DFT results

compound & symmetry & case & functional & remark & result \\
\hline
InGaZnO₄ (amorphous, low density, 5.24 g/cm³) & - & Ga atom (bonded to 4 O; 2.82 Å from the defect) at an O vacancy holding one H (charge +1; as H on metal; the missing O was bonded to 1 In, 1 Ga and 1 Zn; nearest metals Zn at 1.8 Å, In at 2.0 Å, Ga at 2.8 Å, Zn at 3.0 Å and Zn at 3.3 Å) & LAK on r²SCAN geometries & such values missed their lab check; a learned potential made the glass; the structure isn't a minimum in HSE06 & quadrupole interaction constant C_Q of the ⁷¹Ga nucleus 29.9 MHz \\
Be & P6₃/mmc, No. 194 & intrinsic I1 fault on the (0001) plane & PBEsol on r²SCAN geometries & not checked against measurements & fault energy per unit area 229 mJ/m² \\
180° polarization domain wall on (112̄0) in wurtzite-structure AlN & - & armchair inversion domain boundary, +3% biaxial strain perpendicular to the c axis & HSE06 on r²SCAN+rVV10 geometries & not checked against measurements & domain wall energy 246.5 mJ/m²; energy barrier for domain-wall motion by one step, per unit area 218.7 mJ/m² \\
amorphous Al2O3 with 7.2 OH per nm² & - & Si atom (in C3H9Si; bonded to 3 C, and to O of the surface) of the adsorbed product of the step O-H* + SiMe3(NMe2) → O-SiMe3* + HNMe2, coverage 0.90 per nm² & r²SCAN ΔSCF on r²SCAN+rVV10 geometries & its lab check passed, but had no case like this; one small patch, and a learned potential made the glass; the surface is metastable, as it has a lower form; the product may have lower forms & Si 2p3/2 XPS binding energy referred to the vacuum level of the surface before adsorption and calibrated to a single measured peak 105.22 eV \\
amorphous In-Ga oxide (In:Ga = 3:1) & - & In atom (neighbours O at 2.07, 2.12, 2.17, 2.27 and 2.30 Å; nearest metal Ga at 3.10 Å; 4.79 Å from the defect) at an O vacancy (charge +1; the missing O was bonded to 2 In and 1 Ga; nearest metals Ga at 1.8 Å, In at 2.5 Å, In at 2.6 Å, Ga at 2.9 Å and In at 3.6 Å) & LAK on r²SCAN geometries & a learned potential made the glass; it may ionize in a larger cell; this form is never the stable one in HSE06 & s contribution to the local spin moment in the PAW sphere 0.001 electrons; on-site p spin magnetisation within the PAW radius 0.000 electrons; on-site d spin population (PAW sphere) 0.001 electrons \\
thermal ALD of Mo on Mo(110) from MoH2(EtCp)2, then HCHO & - & doses: 10 Pa for 2 s then 100 Pa for 10 s, with 5 s purges & a mean-field microkinetic model on rev-vdW-DF2 (worse than guessing on published processes) & this model missed its lab check; the precursor already loosens a ligand as it lands; the model has no sink for the precursor's carbon, so any that stays limits growth; saturation is unsure, as dense layers rebuild the surface; no growth of Mo, with solid C favoured; that may be false, as this functional puts deposition too far uphill & net areal density of Mo atoms added per cycle at 100 °C 0.00 atoms/nm²; net areal density of Mo atoms added per cycle at 200 °C 0.00 atoms/nm²; net areal density of Mo atoms added per cycle at 300 °C 0.00 atoms/nm²; net areal density of Mo atoms added per cycle at 400 °C 0.00 atoms/nm² \\
gas-phase ion-pair formation e⁻ + GeMe2Cl2 → GeMe2Cl⁺ + Cl⁻ + e⁻ & - & - & PBE0-D3(BJ)//ωB97X-D3(BJ) & not checked against measurements & thermochemical threshold Eth(0 K) 7.63 eV \\
thermal Al₃Ta ALD on Al₃Ta(110) with Al termination (TaCp(CO)4 precursor pulse, then Al(C₂H₅)₃ co-reactant pulse) & - & doses: 10 Pa for 2 s then 100 Pa for 10 s, with 5 s purges & a mean-field microkinetic model on rev-vdW-DF2 (worse than guessing on published processes) & this model missed its lab check; the model has no sink for the precursor's carbon, so any that stays limits growth; no growth of Al3Ta, with solid TaC favoured; that may be false, as this functional puts deposition too far uphill & net areal density of Al atoms added per cycle at 100 °C 0.00 atoms/nm²; net areal density of Ta atoms added per cycle at 100 °C 0.00 atoms/nm² \\
heavily Sn-doped Si₃Ge (P-4m2) with 1.56% substitution on the Ge sublattice (1.9×10²⁰ cm⁻³) & - & periodically doped ordered alloy, neutral impurities, r2SCAN cell parameters from before doping, excluding SOC & r2SCAN & not checked against measurements & electron–dopant scattering potential (rms matrix element × cell volume) for states 0.40 Å⁻¹ apart and 0.20 eV from the band edge 2 eV Å³ \\
RhAl (CsCl prototype), Σ5 (310)[001] symmetric tilt GB, Cl on Al site & - & 0.84 nm² per solute atom & r2SCAN & not checked against measurements & change in ideal work of separation per segregant atom, Rice-Wang thermodynamic model, segregant at its most favourable site on either fracture surface (negative if embrittling) -3.43 eV; change in ideal work of separation per area, solute in its most stable free-surface site on either side -0.65 J/m^2; surface segregation energy from a substitutional site in bulk RhAl, solute at its most stable site on either fracture surface (negative if bound) -5.78 eV \\
γ-ZrH & - & after r2SCAN structural relaxation & HSE06 + Boltzmann transport with a constant mean free path & not checked against measurements & three-axis-averaged transverse orbital Δρ/ρ(0) at Bℓ = 100 T nm (ℓ the mean free path) 1.4 %; three-axis-averaged transverse orbital Δρ/ρ(0) at Bℓ = 1000 T nm (ℓ the mean free path) 43 %; three-axis-averaged longitudinal orbital magnetoresistance at Bλ = 100 T·nm 0.27 %; three-axis-averaged longitudinal orbital magnetoresistance at Bλ = 1000 T·nm 7.0 % \\
the gas-phase dissociation PtF⁺ → Pt⁺ + F & - & - & ωB97M-V//ωB97X-D3(BJ) & not checked against measurements; includes a large, rough spin-orbit shift; a ground state's spin is unsure & ΔE_diss(0 K) 2.41 eV \\